ordered LuCl$_{1.5}$I$_{1.5}$ in #174; SG4 (remark: doubtful); hole mass (harmonic mean over directions): 0.418 m_e
ordered GaSe$_{1.75}$S$_{0.25}$ in #1; GLLB-SC (remark: doubtful); hole mass (harmonic mean over directions): 1.667 m_e